crystal  symmetry  case  method  remark  result
ZnAl2S4  Fd-3m  Al on Zn's site, in the growth that favours it most  r2SCAN with HSE06 band edges  -  formation energy E_f of the defect with charge +1 for a Fermi level at the top of the valence band -2.49 eV; formation energy E_f of the defect with charge 0 for a Fermi level at the top of the valence band 0.88 eV; formation energy E_f of the defect with charge -1 for a Fermi level at the top of the valence band 4.53 eV
pyrochlore Bi2Ir2O7  -  neutral vacant bismuth site, Bi-rich conditions  DFT-r2SCAN  -  E_form 1.74 eV
orthorhombic Ba3NbP3O(010) slab  Pnma  outermost layer Ba, subsurface P  r2SCAN+rVV10  -  offset of occupied surface levels above the VB edge 0.12 eV; azimuthally averaged tensile surface stress 0.6 N/m
cubic Sc3Ga5O12  Ia-3d  manganese replacing scandium  r2SCAN with HSE06 band edges  further charges may be stable  double donor level (+1/+2) above Ev 0.34 eV; double donor level (+1/+2) below Ec 5.11 eV; donor level (0/+1) above Ev 1.56 eV; donor level (0/+1) below Ec 3.89 eV; acceptor level (-1/0) above Ev 2.29 eV; acceptor level (-1/0) below Ec 3.15 eV
trigonal TiTeSe  P3m1  -  r2SCAN+rVV10  -  energy per unit area required to peel a layer from the bulk 21.6 meV/Å²; layer exfoliation energy (ΔE_exf) 83 meV per atom; monolayer density of states at the Fermi level 0.39 per eV per atom; vacuum level difference between the two sides of the monolayer 0.17 eV; monolayer thickness excluding van der Waals radii 3.22 angstrom
zinc-blende AlN  -  interstitial nitrogen, Δμ at the growth limit of lowest defect ΔHf  r2SCAN with HSE06 band edges  further charges may be stable  ΔHf (EF = E_VBM + Eg/2) 5.79 eV
orthorhombic MgSiAsP  I212121  niobium replacing silicon  r2SCAN with HSE06 band edges  -  no-phonon line energy for electron trapping by the defect in charge state +1 1.02 eV; dFC (electron capture, initial charge state +1) 0.13 eV; mean energy of the phonons coupled to electron capture by a center of charge +1 35 meV; lower bound on the electron–phonon coupling strength (Huang–Rhys S) for electron capture at defect charge +1 3.7; classical barrier for nonradiative electron capture in the +1 charge state 1.47 eV; peak photon energy emitted if electron capture by the +1 charge state is radiative 0.88 eV
tetragonal Zr8N5(101) slab  P-4m2  outermost layer 2 Zr, subsurface Zr2N2 and, on the other side, outermost layer Zr2N, subsurface Zr2N2  DFT-r2SCAN  -  average surface energy of the two slab faces 2.21 J/m2; isotropic part of the mean tensile surface stress 1.6 N/m